Computed values

AlGaO3 (aluminum gallium oxide) (R3c, rhombohedral)
functional: PBEsol
formation energy from the elements: -2.51 eV atom⁻¹

SnSi5Ge6 (P3m1, trigonal), point defect Bi_Sn, site fraction 1/4
functional: PBEsol
substitution energy: 0.86 eV

WMoTe4 (P-6m2), neutral Te vacancy (next to 3 Mo), 24-atom cell
functional: rev-vdW-DF2
average outward displacement of the defect's nearest neighbors: -0.082 Å
maximum atomic displacement in the host lattice: 0.101 Å

intermetallic NiCu9 (P-6m2, hexagonal), point defect Ag_Cu (site 1 of 5), doped with 3.7% silver
functional: r2SCAN
lattice constant a: 2.531 Å
c: 20.86 Å
average nearest-neighbor distance at the 12-coordinate dopant site: 2.585 Å
volume change per atom: 1.888 %

PtPdSi2 (platinum palladium silicide) (Pmn21, orthorhombic)
functional: PET-OMAD-S (machine-learned potential)
Voigt–Reuss–Hill shear modulus: 63.95 GPa
polycrystalline Young's modulus (Hill): 170.8 GPa
Poisson's ratio νH in the Hill approximation: 0.335
polycrystalline longitudinal sound velocity: 5.053 km s⁻¹
transverse sound velocity vt of the polycrystalline aggregate: 2.517 km s⁻¹
elastic Debye temperature θD: 343.2 K

Ti2HfCN2 (P3m1, trigonal)
functional: PBE
lattice constant a: 3.112 Å
c: 7.560 Å

Sn2Ge3S7Se3, isolated sheet
functional: HSE03
remark: doubtful
ionization potential: 6.40 eV

intermetallic Ta3Al5 (P4/mmm, tetragonal)
functional: SCAN
N(E) within ~0.4 eV of EF: 0.401 states/eV per atom

GaAlAsSb (P3m1, trigonal)
functional: PBEsol
lattice constant a: 4.162 Å
c: 27.45 Å

Ge5Si7 (P1, triclinic), point defect In_Ge (site 5 of 5), site fraction 1/10
functional: MACE-MPA-0 (machine-learned potential)
substitution energy: 1.01 eV

Cr2I5Br, sheet
functional: r2SCAN
remark: doubtful
ionization potential: 6.05 eV

Cd2Sn2Hg4Te7S (I4/mmm)
functional: PBEsol
mean atomic volume: 27.2 Å3/atom

Ir4Pt2NiPdSi8 (Cm, monoclinic)
functional: PBEsol
mean Pd–neighbor distance (10 nearest neighbors): 2.655 Å
mean Ni–neighbor distance (10 nearest neighbors): 2.600 Å

Ga2TeSe (P63mc), sheet, 2 layers
functional: r²SCAN+D3(BJ)
hole conductivity effective mass (directional harmonic mean): 0.208 m_0

Al3PAsSb (P3m1)
functional: PBEsol
calculated largest spacing between adjacent energy levels near the Fermi level: 0.409 eV
calculated energy gap between occupied and unoccupied states: 0.409 eV

PdAu (R-3m), Hg substituting for Au, 1 in 16
functional: PBE
N(E) within ~0.4 eV of EF: 0.568 states/eV per atom

Cd2HgSTe2 (Imm2, orthorhombic), (010) slab, t_film = 6.7 Å
functional: PBE0@PBE
ionization potential: 6.02 eV

InGaAl2As2Sb2 (Pm, monoclinic)
functional: RPBE
mean atomic volume: 29.1 Å3/atom

Ga2NP (P3m1)
functional: PBEsol
lattice constant a: 3.503 Å
c: 5.843 Å

NbSi2C3 (P3m1)
functional: PBEsol
N(E) within ~0.2 eV of EF: 0.496 states/eV per atom
C11: 393.1 GPa
C12: 120.7 GPa
C13: 104.5 GPa
C33: 427.6 GPa
C44: -3.34 GPa

intermetallic Pd2AuSn2 (P3m1, trigonal), (11-20) slab, t_film = 8.9 Å
functional: WC
remark: doubtful
N(E) within ~0.2 eV of EF: 0.427 states/eV per atom

Cd3HgSe3S (Pm, monoclinic)
functional: PBE+D3
remark: doubtful: it includes the strain energy of another functional's geometry
mixing energy relative to Cd3HgSe4 and Cd3HgS4 in the Pm structure: -0.399 meV/atom

TiTa3Nb2N6 (titanium tantalum niobium nitride) (Pm, monoclinic), neutral point defect Va_Ta (site 3 of 3), calculated in a cell of 24 atoms
functional: PBEsol
average outward displacement of the defect's nearest neighbors: 0.073 Å
maximum atomic displacement in the host lattice: 0.087 Å

Ca2AsH (P4/mmm), P substituting for As, 1 in 8
functional: r2SCAN
calculated largest spacing between adjacent energy levels near the Fermi level: 0.234 eV
calculated energy gap between occupied and unoccupied states: 0.020 eV

Mg2SnZnO4 (magnesium tin zinc oxide) (I4mm, tetragonal), (110) slab, t_film = 4.3 Å
functional: PBEsol
electron affinity: 2.77 eV

YScN2 (C2/m), neutral Y interstitial, 32-atom cell, from the pure elements
functional: MACE-MPA-0 (machine-learned potential)
E_f: 5.50 eV

HfZr2S6 (hafnium zirconium sulfide) (P-3m1, trigonal), point defect Ti_Hf, site fraction 1/4
functional: r²SCAN+D3(BJ)
lattice constant a: 3.637 Å
c: 17.49 Å
average nearest-neighbor distance at the 6-coordinate dopant site: 2.468 Å
volume change per atom: -1.140 %

TiTa2Nb2N5 (C2/m)
functional: r²SCAN+SOC
remark: doubtful: it includes the strain energy of another functional's geometry
formation energy from the elements: -1.28 eV atom⁻¹

intermetallic Al2Cu (P-3m1, trigonal), neutral point defect Cu_Al, calculated in a cell of 27 atoms
functional: PBEsol
N(E) within ~0.4 eV of EF: 0.290 states/eV per atom

CdZn4Se5 (cadmium zinc selenide) (Cm, monoclinic), neutral point defect Va_Se (site 3 of 5), pure-element reservoirs, 30-atom supercell
functional: PET-OMat-S (machine-learned potential)
E_f: 3.56 eV

Bi2SeTe2 (R3m, rhombohedral), isolated sheet, 2-layer slab
functional: LDA
remark: doubtful
electron affinity: 5.45 eV

BaSrTiO4 (barium strontium titanium oxide) (I4mm, tetragonal), (100) slab, t_film = 9.8 Å
functional: HSE06
calculated smallest valence-to-conduction band gap at the same k-point: 3.486 eV